First-principles data

At the HSE06 level, MnFeCo20Pd2 in Amm2 (remark: doubtful: it includes the strain energy of another functional's geometry) shows an E_f of 0.02 eV per atom.
At the LDA level, Cd6S2Se3Te in Cm (+1.6% biaxial strain in the (001) plane) shows an average volume per atom of 27.7 Å³ per atom.
At the HSE06 level, NbTiMoTe6 in P3m1 shows a DOS within ~0.2 eV of E_F of 0.339 states/eV per atom.
According to r²SCAN, Rb2LaBiTe4 in P2/m (at 1 GPa) has a harmonic average of the effective mass of holes over crystal directions of 0.597 m_0, a Hill shear modulus of 16.45 GPa, a Young's modulus (Voigt–Reuss–Hill average) of 42.05 GPa, a VRH Poisson's ratio of 0.278 and a longitudinal wave speed c_L in a polycrystal of 3.127 km/s.
According to GGA-PBEsol, CaNi2Pd2In6 in Amm2 has a bulk modulus K of 95 GPa.
At the PET-OMat-S (machine-learned potential) level, K2SnI6 in P21/c shows a bulk modulus K of 6 GPa.
According to DD-PBE0, α-magnesium sesquicarbide has a computed minimum direct band gap of 3.813 eV.
According to BLYP, RhCu4Al7 in Cmm2 (at 16 GPa) has a DOS within ~0.4 eV of E_F of 0.307 states/eV per atom.
At the PET-OMat-S (machine-learned potential) level, Zr2PtRu3Si4 in P-4m2 shows a frequency of the lowest Γ-point optical mode (negative values denote imaginary frequencies) of -78.13 cm-1.
According to GGA-PBEsol, ScPtCo2 in P4/mmm (remark: doubtful: it relaxed to a cell whose proportions differ from the given one's by over 8%) has a DOS within ~0.2 eV of E_F of 1.163 states/eV per atom, a mean magnitude of the group velocity on the Fermi surface of 2.434 10⁵ m/s, a spin polarization near the Fermi level of -77.67 %, a Hill shear modulus of 74.36 GPa, a Young's modulus (Voigt–Reuss–Hill average) of 196.2 GPa and a C11 of 255.8 GPa.
According to HSE06, NbV5C4 in P4/m has a DOS within ~0.2 eV of E_F of 0.346 states/eV per atom.
According to GGA-PBEsol, aluminum phosphide in P63/mmc has an E_f of -0.32 eV per atom. As measured, AlP (F-43m) has a formation enthalpy of -39.8 kcal/mol (298 K).